First-principles data

At the PET-MAD-S 1.6+D3(BJ) (machine-learned potential) level, monoclinic Al4As2In3P5 [Cm] shows a compression modulus of 72 GPa.